Simulation summary

Rb2Pt3S4 (Fmmm), O substituting for S, 1 in 16; GGA-PBEsol; substitution energy 0.22 eV
AgBi₃O₄Br₂ (Amm2), Pb-for-Bi substitution (Pb_{Bi}) (site 2 of 3), sublattice concentration 1/9; r2SCAN+rVV10; substitution energy 1.14 eV
Cs₂AgNbSe₄ (C2/c), Sb-for-Se substitution (Sb_{Se}), sublattice concentration 1/16; SCAN+rVV10 (remark: doubtful: it includes the strain energy of another functional's geometry); substitution energy 2.53 eV
K₂MgC₂O₆ (R-3m), Al-for-C substitution (Al_{C}), sublattice concentration 1/8; BLYP (remark: doubtful: it includes the strain energy of another functional's geometry); substitution energy -0.66 eV
Rh₂S₃ (dirhodium trisulfide) (Pbcn), O-for-S substitution (O_{S}) (site 1 of 2), sublattice concentration 1/24; HSE06 hybrid DFT (remark: doubtful: it includes the strain energy of another functional's geometry); substitution energy 0.44 eV
Cs₂TiP₂ (Ibam), vanadium-for-Ti substitution, sublattice concentration 1/6; DFT-LDA (remark: doubtful: it includes the strain energy of another functional's geometry); substitution energy 1.16 eV
Cr2Hf2WC5 (R-3m), V substituting for W, 1 in 4; SevenNet-0 (machine-learned potential); substitution energy -1.18 eV
Hf₆InSb (Pm-3), Sn-for-Sb substitution (Sn_{Sb}), sublattice concentration 1/4; PET-OMat-S (machine-learned potential); substitution energy 0.09 eV
ScInGaN₃ (Cc), Cd-for-Sc substitution (Cd_{Sc}), sublattice concentration 1/6; GGA-PBEsol; substitution energy 5.77 eV
paramelaconite (Cu₄O₃), Cl-for-O substitution (Cl_{O}) (site 1 of 2), sublattice concentration 1/12; SevenNet-0 (machine-learned potential); substitution energy 1.78 eV
Sr₄YSe₅ (I4/m), Hf-for-Sr substitution (Hf_{Sr}), sublattice concentration 1/16; GGA-PBEsol; substitution energy 3.11 eV
ferroelectric lithium metaniobate (R3c), Pd-for-Li substitution (Pd_{Li}), sublattice concentration 1/14; r2SCAN+rVV10; substitution energy 5.43 eV